DFT results

With DFT (r2SCAN), we obtain for triclinic Co2La8Si5 (P1, No. 1) a maximum local moment m_max of 1.16 μ_B, a μ0M of 0.00 T, an abs(P(EF)) of 0.0 % and an energy advantage of parallel spin alignment over the best alternative arrangement of -436 meV per magnetic atom.

With DFT (r2SCAN), we obtain for hexagonal KMn2O6Rh (P63/mcm, No. 193) a magnetic moment of 0.00 μ_B/atom.